Calculated properties

[LAK + defect scattering theory] tetragonal Al3Nb (space group #139), Cl(i) center, Al3Ti-type structure (remark: not checked against measurements; only the initial slope, as a whole at.% may add far less; may not be converged with the cell's size; another form has nearly the same energy): orientationally averaged specific residual resistivity (dilute limit) = 52.0 μΩ cm per at.%
[r2SCAN + defect scattering theory] CaSi2 (space group R-3m), interstitial Cl (remark: not checked against measurements; a host atom left its site as it relaxed): orientationally averaged specific residual resistivity (dilute limit) = 106 μΩ cm per at.%, dρ_0,a/dc (c → 0) = 74.5 μΩ cm per at.%, c-axis residual resistivity per atomic percent in the dilute limit = 170 μΩ cm per at.%